{"formula": "NiCp2 adsorbed on Si(100)-(2×1), with one Cl on each dimer atom", "case": "coverage 0.85 per nm², intact", "xc": "HSE06-D3//r²SCAN+rVV10", "remark": "not checked against measurements; the gap nearly closes, so it's sensitive to the cell and method", "binding energy to the surface (negative if bound) [eV]": -0.49}
{"formula": "methanol adsorbed on clean Pt(111)", "case": "molecularly adsorbed at 0.94 per nm²", "xc": "rev-vdW-DF2", "remark": "the same calculation in r2SCAN+rVV10 missed its lab check", "binding energy to the surface (negative if bound) [eV]": -0.56}
{"formula": "O2 adsorbed on bare C54-TiSi2(001)", "case": "coverage 0.64 per nm², intact", "xc": "RPBE", "remark": "not checked against measurements; the thin slab distorts; the surface is metastable, as it has a lower form; at best metastable, as a reacted form is lower in r2SCAN+rVV10", "binding energy to the surface (negative if bound) [eV]": -2.94}
{"formula": "H2* on H-precovered Ru(0001), 13.8 H nm⁻²", "case": "in-plane cell area 1.02 nm²", "xc": "rev-vdW-DF2", "remark": "this method missed its lab check on clean surfaces", "ΔE_ads (negative for stable adsorption) [eV]": -0.23}
{"formula": "TiI4 on unpassivated TiN(100)", "case": "molecularly adsorbed at 0.86 per nm²", "xc": "r²SCAN+rVV10 in VASP", "remark": "this method missed its lab check", "binding energy to the surface (negative if bound) [eV]": -4.43}
{"formula": "GaEt3 adsorbed on a free monolayer of MoS2", "case": "molecularly adsorbed at 0.72 per nm²", "xc": "HSE06-D3//r²SCAN+rVV10", "remark": "not checked against measurements", "binding energy to the surface (negative if bound) [eV]": -1.03}
{"formula": "CH3CHCH2 adsorbed on the Rh(111) surface", "xc": "RPBE//rev-vdW-DF2", "remark": "the same calculation in rev-vdW-DF2 missed its lab check", "ΔE_ads (negative for stable adsorption) [eV]": -0.29, "ΔEf [CH4(g)/H2(g) reference] [eV]": 2.75}
{"formula": "acetylacetone (enol) adsorbed on bare monoclinic HfO2(001)", "case": "molecularly adsorbed at 0.95 per nm²", "xc": "RPA@PBEsol//r²SCAN+rVV10", "remark": "not checked against measurements; the surface is metastable, as it has a lower form; at best metastable, as a reacted form is lower in r2SCAN+rVV10; a bond of the surface opens", "binding energy to the surface (negative if bound) [eV]": -2.81}
{"formula": "EtOH adsorbed on bare α-quartz SiO2(0001), closed by siloxane bridges", "case": "coverage 0.70 per nm², intact", "xc": "RPA@PBEsol//r²SCAN+rVV10", "remark": "not checked against measurements", "binding energy to the surface (negative if bound) [eV]": -0.20}
{"formula": "O2 on clean β-Mo2N(001)", "case": "molecularly adsorbed at 0.69 per nm²", "xc": "RPBE", "remark": "the same calculation in r2SCAN+rVV10 missed its lab check; the surface is metastable, as it has a lower form; at best metastable, as a reacted form is lower in r2SCAN+rVV10", "binding energy to the surface (negative if bound) [eV]": -2.21}
{"formula": "CHF3 on 4H-polytype SiC(0001) whose top Si atoms each carry one H", "case": "molecularly adsorbed at 1.02 per nm²", "xc": "HSE06-D3//r²SCAN+rVV10", "remark": "not checked against measurements", "binding energy to the surface (negative if bound) [eV]": -0.15}
{"formula": "CF2 on hydroxylated monoclinic ZrO2(-111) with 4.5 bridging OH per nm²", "case": "molecularly adsorbed at 0.75 per nm²", "xc": "RPBE-D3//r²SCAN+rVV10", "remark": "not checked against measurements; at best metastable, as a reacted form is lower in r2SCAN+rVV10", "binding energy to the surface (negative if bound) [eV]": -1.11}